| Compound | Space group | Method | Result |
|---|---|---|---|
| Ba6Sc2Al4O15 | P2/c | DFT (r2SCAN) | electron mass (along a) 0.50 m_e; electron mass (along b) 0.88 m_e; electron mass (along c) 1.5 m_e |
| Li3GaAl2O6 | C2/m | DFT (r2SCAN) | electron mass (at 2° from the normal to the ab plane) 0.81 m_e; electron mass (across that direction) 0.47 m_e |
| Y3SBr7 | P3m1 | r2SCAN+rVV10 | electron mass (in the ab plane) 0.98 m_e; electron mass (along c) 6.7 m_e |
| Cd2SiS4 | I-42m | r2SCAN+rVV10 | electron mass (in the ab plane) 0.24 m_e; electron mass (along c) 0.34 m_e |
| Lu2Te4O11 | C2/c | DFT (r2SCAN) | electron mass (along b) 2.0 m_e; electron mass (at 2° from c) 2.1 m_e; electron mass (at 2° from the normal to the bc plane) 3.8 m_e |
| Hg2F5 | P-1 | DFT (r2SCAN) | electron mass (at 12° from [1−10]) 3.0 m_e; electron mass (at 12° from [111]) 8.5 m_e; electron mass (at 14° from [10−1]) 38 m_e |
| KCe2PaO6(O2) | P2/m | DFT (r2SCAN) | electron mass (along b) 9.2 m_e; electron mass (normal to the bc plane) 27 m_e; electron mass (along c) 32 m_e |
| Pb2Bi2Te4S | P-3m1 | r2SCAN+rVV10 | electron mass (in the ab plane) 0.13 m_e; electron mass (along c) 0.68 m_e |
| LiPbF3 | R3c | DFT (r2SCAN) | electron mass (in the ab plane) 0.49 m_e; electron mass (along c) 0.47 m_e |
| K3Ce3PaS8 | R-3m | r2SCAN+rVV10 | electron mass (in the ab plane) 14 m_e; electron mass (along c) 6.2 m_e |
| SrCu2Se2 | Pnma | DFT (r2SCAN) | electron mass (along b) 0.15 m_e; electron mass (along c) 0.20 m_e; electron mass (along a) 0.29 m_e |
| KNa2NpO4 | Fmmm | DFT (r2SCAN) | electron mass (along c) 12 m_e; electron mass (along a) 43 m_e |